{"compound": "Li2Pt4ZnAl", "space_group": "P4/mmm", "method": "DFT-r2SCAN", "bulk modulus K [GPa]": 157}
{"compound": "NaRhO2", "space_group": "R-3m", "method": "DFT-PBE", "shear modulus μ [GPa]": 65, "Young's modulus (Y) [GPa]": 165}